When the reaction Mo(CO)6 → Mo(CO)5* + CO at a full inhibitor layer of HCOOH (bound by HCOOH + OH* → CHO2* + H2O; 4.1 per nm²), less one molecule per cell, on amorphous SiO2 with 4.1 OH per nm² (1.45 nm² cell) is calculated with r²SCAN+rVV10 (remark: not checked against measurements; one patch of a glass that a learned potential made; the slab has a lower form), the transition-state energy (relative to the separated reactants) is 0.98 eV, the activation barrier (from the adsorbed state) is 1.86 eV, the shift of the transition-state energy by the inhibitor (inhibited less uninhibited surface, each at its best site) is 0.60 eV, the reaction energy (from the separated reactants to the adsorbed products) is 0.79 eV and the reaction energy (from the separated reactants to the separated products) is 0.92 eV.